Formula, Symmetry, Method, Result
Sr2AgAu3As4, P-4m2, r2SCAN, interband imaginary permittivity ε″ at 3 eV 11; interband imaginary permittivity ε″ at 5 eV 7.3
LaCo2GeP, I4mm, r2SCAN, interband imaginary permittivity ε″ at 3 eV 11; interband imaginary permittivity ε″ at 5 eV 9.0
TlUSeS2, Pmmn, r²SCAN+rVV10, "unsigned on-site spin magnetic moment (U, w/ SOC) 1.13 Bohr magnetons; net spin moment μ_S from a spin-orbit calculation 0.92 μB per formula unit"
BaZn2Ge2, I4/mmm, r2SCAN, unscreened Drude plasma energy 3.42 eV; minimum unscreened plasma energy over polarizations 2.69 eV; energy of the lowest plasmon mode 12.73 eV; solar absorptivity of the opaque material 47 %; light transmittance τ_v of a 10 nm layer 20 %; width of the hyperbolic frequency range 0.00 eV
Ca2Cu3Zn, Fmmm, r2SCAN, plasma frequency 5.74 eV; rms Fermi velocity ⟨v_F²⟩^(1/2) 7.48 ×10⁵ m/s; product of resistivity and mean free path 11.9 ×10⁻¹⁶ Ω m²; smallest principal plasma frequency 5.16 eV; largest principal value of ω_p 6.18 eV; ρ × λ (best axis) 10.2 ×10⁻¹⁶ Ω m²
Y3Au2In2, Cmmm, r2SCAN, average net Bader charge per Y atom 1.57 e; average net Bader charge per Au atom -1.27 e; average net Bader charge per In atom -1.09 e
MgSn2O5, Cmcm, r2SCAN, elastic constant C44 69.6 GPa; elastic constant C55 78.7 GPa; elastic constant C66 36.7 GPa
Ca4NpN4, C2/m, r2SCAN, Np 6d orbital occupancy per atom 1.9; mean energy of the filled neptunium 6d states measured from the valence band edge -3.33 eV; Np 5f orbital occupancy per atom 3.7; mean energy of the filled neptunium 5f states measured from the valence band edge -1.66 eV; N 2p orbital occupancy per atom 4.3; mean energy of the filled nitrogen 2p states measured from the valence band edge -2.56 eV